tetragonal NbFe4P2 (P4_2/mnm)
functional: r²SCAN
⟨q_Bader⟩(Nb): 1.36 e
⟨q_Bader⟩(Fe): 0.22 e
⟨q_Bader⟩(P): -1.12 e